r2SCAN+rVV10 gives CsLi2Bi [Pmmn] a D_calc of 4.48 g cm⁻³, an E_hull (compound itself excluded from the hull) of -21 meV/atom and a cohesive energy of 2.26 eV atom⁻¹.

GGA-PBEsol predicts that rhombohedral Nb2CaSrO6 [R3] (remark: the magnetic order is undecided) has a max. atomic moment of 0.48 μ_B, a μ_0M_s of 0.17 T, an abs(P(E_F)) of 96 % and an energy of the lowest non-ferromagnetic order relative to the ferromagnetic state of 1 meV per magnetic atom.

HSE06 predicts that tetragonal BeK3F5 [I4/mcm] has a computed bandgap of 8.64 eV.

r²SCAN gives hexagonal Ga2Ni3Mn3 [P-6m2] a max. atomic moment of 3.53 μ_B, a μ_0M_s of 0.00 T, an abs(P(E_F)) of 0.0 % and an energy of the lowest non-ferromagnetic order relative to the ferromagnetic state of -40 meV per magnetic atom.

r2SCAN+rVV10 gives orthorhombic In2Te2Se [Imm2] a net magnetization of 0.00 μB/atom.

HSE06 predicts that 2H-MnBaO3 [P63/mmc] has a D_calc of 5.83 g cm⁻³. Experimentally, MnBaO3 (β, hexagonal, P63/mmc) has a density of 6.07 g/cm³ (pycnometry).

r2SCANh predicts that Li5AuO4 [I-4] has an enthalpy of formation of -1.60 eV atom⁻¹.

r2SCAN+U predicts that tetragonal TiOF2 [I4122] has a D_calc of 2.49 g cm⁻³ and an E_hull (compound itself excluded from the hull) of 33 meV/atom. Experimentally, TiOF2 (cubic, Pm-3m) has a density of 3.09 g/cm³ (X-ray diffraction).

PBEsol+DMFT at 600 K predicts that FeTi2VO7 [P21/c] has a magnetic-ion contribution to the states at the poorer edge of that gap of 68 %.

r2SCAN+rVV10 gives BaZnSi2Te6 [P1] an enthalpy of formation of -0.58 eV atom⁻¹.

r²SCAN gives orthorhombic RhThGe [Pnma] a net magnetization of 0.00 μB/atom.

r²SCAN gives Mn2Ni4AlSi [R-3m] an enthalpy of formation of -0.47 eV atom⁻¹.

HSE06 gives RbNaHfTe3 [C2/c] a computed bandgap of 1.58 eV.

r²SCAN predicts that rhombohedral Ag3Rb3P2 [R-3m] has a net magnetization of 0.00 μB/atom.

r²SCAN gives half-Heusler SnInLi a net magnetization of 0.00 μB/atom.

r²SCAN gives orthorhombic VSi [Pnma] (nonmagnetic calculation) a volume of 13.9 Å³/atom.